First-principles data

[DFT-r2SCAN] strontium silver phosphide (SrAgP) (P63/mmc, hexagonal), Ag 3d core level, reference: silver, in space group 225: binding energy from the valence band top = 369.40 eV, binding energy shift = 1.10 eV, initial state part of the shift = 0.69 eV, screening part of the shift = 0.42 eV